Simulation summary

A freestanding sheet of 3R-MoSSe (2-layer) was studied in DFT-HSE06 (remark: doubtful), where its E_vac − E_CBM equals 3.46 eV. Within MS2, a neutral P vacancy in Ba2PCl (space group R-3m) (28-atom cell, from the pure elements) (remark: doubtful: it includes the strain energy of another functional's geometry) is found to have a formation enthalpy of 3.13 eV.